| formula | case | functional | wavenumber ν̃ of the lower of two localised H modes across the path in a static lattice [1/cm] | wavenumber ν̃ of the higher of two localised H modes across the path in a static lattice [1/cm] |
|---|---|---|---|---|
| the transition state for diffusion of H into the stepped Ru(10-15) surface | the most weakly bound atom of an adsorbed layer of 9.9 H atoms/nm² (10 per cell), with the others left on the surface, between its most stable site on the surface and that up to 2.15 Å deep | rev-vdW-DF2 | 1668 | 1809 |